Simulation summary

We ran r2SCAN on La<sub>6</sub>Al<sub>3</sub>S<sub>14</sub> in P3 and found that its average partial charge on lanthanum by Bader partitioning is 1.96 e, its average partial charge on aluminum by Bader partitioning is 2.34 e and its average partial charge on sulfur by Bader partitioning is -1.34 e.
We ran r2SCAN on Ca<sub>3</sub>LaP<sub>3</sub> in P2<sub>1</sub>3 and found that its average partial charge on calcium by Bader partitioning is 1.41 e, its average partial charge on lanthanum by Bader partitioning is 1.61 e and its average partial charge on phosphorus by Bader partitioning is -1.95 e.
When half-Heusler YbPdBi is calculated with r2SCAN+rVV10, the average partial charge on ytterbium by Bader partitioning is 1.50 e, the average partial charge on palladium by Bader partitioning is -0.99 e and the average partial charge on bismuth by Bader partitioning is -0.50 e.
We ran r2SCAN on Ti2CuZn3 in Pmm2 and found that its average partial charge on titanium by Bader partitioning is 1.24 e, its average partial charge on copper by Bader partitioning is -0.75 e and its average partial charge on zinc by Bader partitioning is -0.58 e.